* WSeTe, sheet, +1.2% biaxial strain in its plane: r2SCAN+rVV10 calculated energy band gap 1.23 eV
* LaSc4Al2N7 (space group I4mm): PET-MAD-S 1.6 (machine-learned potential) (remark: without LO-TO splitting) highest optical phonon frequency at Γ 775 cm-1
* orthorhombic ReAg (space group Cmmm): RPBE V/N 16.5 Å3/atom
* tetragonal ScCu2 (space group I4/mmm): LDA V/N 13.8 Å3/atom